DFT results

Compound & System & Method & Remark & Anharmonic wavenumber ν̃_anh (Morse approximation) [cm-1] \\
\hline
α-cristobalite SiO2(101) with 4.9 single silanols per nm² & band of the O-H stretch of weakly hydrogen-bonded OH bonded to Hf and Si (one mode per cell) at the reacting site after the step O-HfI3* + NH3 → O-HfI2(NH2)* + HI (earlier: HfI4 binds at O-H and loses I as HI), 1.6 nm² cell & r2SCAN+rVV10 & such values missed their lab check in r2SCAN+rVV10; the product may have lower forms; rough for a hydrogen-bonded group & 3451 \\